{"formula": "antipolar Pbca ZrO2 (211) slab in vacuum (2 cation layers)", "case": "indexed on a 10.1 × 5.3 × 5.1 Å cell, bare", "xc": "LDA on r²SCAN+rVV10 geometries", "remark": "not checked against measurements; it may have no barrier to the lower form; only metastable", "surface energy γ (mean of both faces) [J/m^2]": 1.43, "energy above the bulk monoclinic (P21/c) polymorph [meV per cation]": 1041.6, "abs(E_vac(top face) − E_vac(bottom face)) [eV]": 0.00}
{"formula": "a-InGaZnO (In:Ga:Zn = 4:2:3)", "case": "O atom (bonded to 2 In and 1 Ga; 2.92 Å from the defect) at an O vacancy (charge 0; the missing O was bonded to 3 In; nearest metals In at 1.6 Å, In at 2.0 Å, In at 2.2 Å, Ga at 3.0 Å and Zn at 3.2 Å)", "xc": "HSE06 on r²SCAN geometries", "remark": "such values missed their lab check; a learned potential made the glass", "¹⁷O quadrupolar coupling constant C_Q [MHz]": 4.49}
{"formula": "gas-phase reaction e + InCl2(OSiH3) → InCl2 + SiH3O⁺ + 2e with rearrangement of the cation", "xc": "PBE0-D3(BJ)//ωB97X-D3(BJ)", "remark": "not checked against measurements", "thermodynamic threshold (T = 0 K) [eV]": 9.74}
{"formula": "gaseous MoBr(CO)", "case": "name: bromo(carbonyl)molybdenum", "xc": "ωB97X-D3(BJ)", "energy of zero-point vibrations [eV]": 0.223, "lowest normal-mode frequency (harmonic) [cm^-1]": 53, "largest harmonic wavenumber [cm^-1]": 2141}
{"formula": "Mg-Pd compound Mg3Pd", "sg": "P63/mmc", "case": "r2SCAN structure", "xc": "LAK", "ρλ along the a axis at constant λ [×10⁻¹⁶ Ω m²]": 10.0, "c-axis ρ₀λ figure of merit in the constant-mean-free-path approximation [×10⁻¹⁶ Ω m²]": 8.82, "resistivity scaling figure of merit ρλ (constant-λ approximation, from orientation-averaged σ) [×10⁻¹⁶ Ω m²]": 9.58}
{"formula": "amorphous phase of InGaZnO4 (270 K/ps quench)", "case": "nearest metal to an H on metal at an O vacancy holding two H (charge 0)", "xc": "LAK ΔSCF on r²SCAN geometries", "remark": "not checked against measurements; a learned potential made the glass; some sites include a lasting rearrangement of the glass", "Zn 2p core-level binding energy shift relative to the Zn average in the defect-free film (maximum over 5 sites where the atom is Zn) [eV]": 0.31, "1σ of the Zn 2p CLS (N = 5 sites with Zn as that atom) [eV]": 0.11}
{"formula": "bare monoclinic HfO2(-111)", "case": "ordered monolayer of the carboxylic acid C12H22O2 (R-COOH → RCOO* + H*, R = undec-10-enyl, H* on a surface anion), 2.29 molecules per nm², 1 per cell", "xc": "rev-vdW-DF2", "remark": "not checked against measurements", "ΔE_rxn per molecule (vs uncoated surface + gas, negative if favourable) [eV]": -3.26, "SAM formation energy per area vs the unfunctionalized surface and gas-phase precursor (favorable when negative) [eV/nm²]": -7.5}
{"formula": "NO adsorbed on Si-terminated CoSi2(111) precovered with 16.1 Si per nm²", "case": "1.12 nm² cell", "xc": "rev-vdW-DF2", "smallest bond length between N of the adsorbate and Si of the surface [Å]": 1.75, "smallest bond length between O of the adsorbate and Si of the surface [Å]": 1.74, "d_N–O of the adsorbed species [Å]": 1.49}
{"formula": "PtTe", "sg": "R-3m", "xc": "GGA-PBEsol", "remark": "without dispersion, so weakly bound layers or chains may lie too far apart", "a-axis length of the hexagonal cell [Å]": 3.962, "lattice parameter c (hexagonal setting) [Å]": 19.864}
{"formula": "product complex for the gas-phase ligand-exchange reaction MoF6 + Al(CH3)3 → Mo(CH3)F5 + Al(CH3)2F", "case": "singlet", "xc": "r²SCAN-D4//ωB97X-D3(BJ)", "remark": "not checked against measurements", "enthalpy relative to the separated reactants at 298 K [kJ/mol]": -176.1}
{"formula": "CO adlayer on the Si-terminated WSi2(112) surface (tetragonal phase)", "case": "1.24 nm² cell", "xc": "rev-vdW-DF2", "remark": "at best metastable in rev-vdW-DF2; a forced packing, past saturation", "electron work function at a surface coverage of 12.9 nm⁻² [eV]": 5.98, "mean Bader partial charge summed over each adsorbate, at 12.9 adsorbates per square nanometer [e]": -0.70}
{"formula": "the gas-phase dissociation CFBr⁺ → CF⁺ + Br", "xc": "ωB97M-V//ωB97X-D3(BJ)", "remark": "not checked against measurements", "0 K dissociation energy [eV]": 1.90}